Calculated properties

| Compound | Symmetry | Case | measured | Functional | Remark | Conduction band minimum below the vacuum level [eV] |
|---|---|---|---|---|---|---|
| rock-salt CaO | Fm-3m | (110) surface, 8.6 Å film | CaO (Fm-3m): electron affinity = 1 eV | HSE06@PBE | - | 1.4 |
| Ge$_{4}$H | - | 2D slab, Br substitution at the outermost H sites | - | LAK | - | 4.9 |
| AlAs$_{2}$Ga(010) slab | Cm, No. 8 | 4.0 Å thick layer | - | HSE06@PBE | - | 3.4 |
| cubic boron phosphide(110) slab | - | 19.2 Å thick layer | - | HSE06 | - | 4.8 |
| GeH | - | neutral Ge vacancy in a sheet, 36-atom cell | - | PBEsol | - | 4.6 |
| platinum disulfide (PtS$_{2}$) | P$\bar{3}$m1, No. 164 | 2D slab, number of layers: 2 | - | LDA | - | 4.9 |
| zinc-blende aluminum phosphide(110) slab | F$\bar{4}$3m, No. 216 | 13.6 Å thick layer | - | PBEsol | - | 4.7 |
| MgCdZnTe3 | P63mc | (10-10) surface, 3.9 Å film | - | revPBE | - | 2.9 |
| In$_{2}$SeTe | - | 2D slab | - | PBE | doubtful | 4.3 |
| Al$_{2}$As$_{2}$GaP(010) slab | Cm, No. 8 | 6.0 Å thick layer | - | AM05 | - | 4.9 |
| Ga$_{2}$STe | - | 2D slab | - | PBEsol | doubtful | 4.5 |
| Cl$_{6}$ScY | R3, No. 146 | 2D slab, number of layers: 2 | - | HSE06 | doubtful: the reference from which the result counts may be unsound | 3.5 |
| trigonal tellurium(0001) slab | P3$_{1}$21, No. 152 | 11.9 Å thick layer | Te (P3121): electron affinity = 4.6 eV | MS2 | - | 5.4 |
| 3R-tungsten disulfide | R3m, No. 160 | 2D slab, layer number N = 1 | - | LDA | - | 3.9 |
| antifluorite lithium telluride(111) slab | Fm$\bar{3}$m, No. 225 | 3.7 Å thick layer | - | PBEsol | - | 1.6 |
| O$_{4}$SiSn(010) slab | P2$_{1}$2$_{1}$2, No. 18 | 7.4 Å thick layer | - | r2SCAN+rVV10 | - | 5.1 |
| As$_{3}$Ga$_{5}$InP$_{3}$(10$\bar{1}$0) slab | P31m, No. 157 | 6.0 Å thick layer | - | PW91 | - | 4.5 |
| BeS$_{2}$Zn(11$\bar{2}$0) slab | R3m, No. 160 | 9.0 Å thick layer | - | PBEsol | - | 3.6 |
| monoclinic copper germanium sulfide(010) slab | Cc, No. 9 | 11.3 Å thick layer | - | r2SCAN+D3(BJ)-ATM | - | 4.4 |
| GaAlAsBi | R3m | (11-20) surface, 10.5 Å film | - | PBE+D4 | - | 4.1 |
| beta-pentalithium aluminate(010) slab | - | 6.4 Å thick layer | - | r2SCAN | - | 1.4 |
| RbLiS | P4/nmm | (100) surface, 10.9 Å film | - | PBEsol | - | 1.7 |
| HgI$_{4}$Mg | P2$_{1}$/m, No. 11 | 2D slab, number of layers: 2 | - | PBEsol+D3(BJ) | - | 4.4 |
| PbBr2 | R-3m | sheet, 2 layers | - | LDA | - | 4.7 |